DFT results

Compound	Space group	Case	Theory	Superconducting T_c at 0.1 holes/atom (r2SCAN) [K]	Superconducting T_c from an anisotropic r2SCAN calculation at a hole concentration of 0.1 per atom [K]	e-ph coupling parameter for 0.1 doped holes per atom using the r²SCAN functional	r2SCAN logarithmically averaged phonon energy ħω_log at a doping of 0.1 holes per atom [meV]
zinc blende boron phosphide	F-43m, no. 216	carriers: holes, per-atom: 0.1	r²SCAN	2.9	3.0	0.41	60.9
tetragonal BeP2Si3	I-4m2, no. 119	carriers: holes, per-atom: 0.1	r²SCAN	2.8	2.8	0.47	29.7